Formula, Case, Method, Remark, "ΔE(Ba, middle → segregated site), negative if favorable [eV per Ba]"
free-standing (100) slab of polar orthorhombic (Pca21) ZrO2 with 6 cation layers, "polar axis c, 1×2 cell, bare, doped with 1 Ba for Zr and 1 O vacancy per 51 Å² cell, dopants in the second cation layer", PBEsol on r2SCAN+rVV10 geometries, the same calculation in r2SCAN+rVV10 missed its lab check; includes a lasting rearrangement of the host, -0.778
"substrate-free Hf0.5Zr0.5O2 film 6 cation layers thick, cut parallel to the (-111) plane of the monoclinic P21/c crystal", "Hf and Zr in alternate planes, bare, doped with 1 Ba for Hf and 1 O vacancy per 44 Å² cell, dopants in the outermost cation layer", r2SCAN on r2SCAN+rVV10 geometries, the same calculation in r2SCAN+rVV10 missed its lab check, -3.063